DFT results

According to DFT-PBEsol, NbHf3C2N2 (Pmm2, #25) has a frequency of the lowest Γ-point optical mode (negative values denote imaginary frequencies) of 121.4 cm⁻¹, a λe-ph of 0.457 and an electron mean free path at room temperature of 7.459 nm. At the DFT-PBEsol level, AuCuTlRbI4 (C2, #5) (uniaxial strain ∥ [100]: -0.5%) shows a frequency of the lowest Γ-point optical mode (negative values denote imaginary frequencies) of 19.62 cm⁻¹. At the optB88-vdW level, clausthalite (lead selenide) (sheared by +1.8% between the [001] and [110] axes) shows a frequency of the lowest Γ-point optical mode (negative values denote imaginary frequencies) of 39.78 cm⁻¹. According to DFT-PBEsol, ordered Ga0.2Al0.8N (I4/m, #87) (16 GPa) has a frequency of the lowest Γ-point optical mode (negative values denote imaginary frequencies) of 261.8 cm⁻¹ and a basal-plane (⊥ c) lattice thermal conductivity at room temperature of 47.06 W/m-K. At the DFT-r2SCAN level, ordered In0.5Ga0.5Bi (P3m1, #156) (remark: metallic, and in good metals electrons carry most of the heat; the lattice part leaves out scattering by electrons, so may be too high) shows a frequency of the lowest Γ-point optical mode (negative values denote imaginary frequencies) of 22.68 cm⁻¹ and a lattice thermal conductivity κL along c at room temperature of 4.680 W/m-K. According to DFT-r2SCAN, CaBiS3 (C2/m) has a frequency of the lowest Γ-point optical mode (negative values denote imaginary frequencies) of -44.01 cm⁻¹. According to DFT-r2SCAN, Li2H4O2BrI (Pmm2, #25) (uniaxial strain ∥ [001]: -0.5%) has a frequency of the lowest Γ-point optical mode (negative values denote imaginary frequencies) of 34.28 cm⁻¹, an average high-frequency dielectric constant of 2.984 and an isotropically averaged refractive index n(λ → ∞) of 1.727. According to MACE-MPA-0 (machine-learned potential), ZnTiZr (P4/nmm, #129) has a frequency of the lowest Γ-point optical mode (negative values denote imaginary frequencies) of 85.83 cm⁻¹. At the r2SCAN+D3(BJ)-ATM level, Ga2AlLaO6 (R-3, #148) shows a frequency of the lowest Γ-point optical mode (negative values denote imaginary frequencies) of 98.60 cm⁻¹, an average high-frequency dielectric constant of 3.514, an isotropically averaged refractive index n(λ → ∞) of 1.875 and a birefringence (ne − no) of 0.054. At the DFT-PBEsol level, AlCu2Pt2 (I4/mmm, #139) (lattice fixed to that of Co2Cu2Al) shows a frequency of the lowest Γ-point optical mode (negative values denote imaginary frequencies) of 120.5 cm⁻¹. According to DFT-PBEsol, Ca3As2P (P-62m) (-0.75% uniaxial strain along [0001]) has a frequency of the lowest Γ-point optical mode (negative values denote imaginary frequencies) of 93.61 cm⁻¹. According to DFT-PBEsol, ordered Cd0.75Zn0.25S0.75Te0.25 (P3m1, #156) (+1.5% (0001) biaxial strain) has a frequency of the lowest Γ-point optical mode (negative values denote imaginary frequencies) of 24.34 cm⁻¹. At the DFT-PBEsol level, AlSnKF6 (P1, #1) shows a frequency of the lowest Γ-point optical mode (negative values denote imaginary frequencies) of 57.19 cm⁻¹, an average high-frequency dielectric constant of 2.522 and an isotropically averaged refractive index n(λ → ∞) of 1.588. According to DFT-r2SCAN, YInTe2 (R3m, #160) (lattice fixed to that of InBiTe2) has a frequency of the lowest Γ-point optical mode (negative values denote imaginary frequencies) of 41.25 cm⁻¹. At the DFT-PBEsol level, BiZnCu (F-43m, #216) shows a frequency of the lowest Γ-point optical mode (negative values denote imaginary frequencies) of 97.74 cm⁻¹. At the PET-OMat-S (machine-learned potential) level, ordered Mg0.25Hg0.25Zn0.5S (P3m1, #156) shows a frequency of the lowest Γ-point optical mode (negative values denote imaginary frequencies) of 30.38 cm⁻¹, a κl,avg (300 K) of 3.411 W/m-K, a basal-plane (⊥ c) lattice thermal conductivity at room temperature of 4.390 W/m-K, a lattice thermal conductivity κL along c at room temperature of 1.453 W/m-K and a Tr(κL)/3 at room temperature with zero isotopic mass variance of 3.485 W/m-K.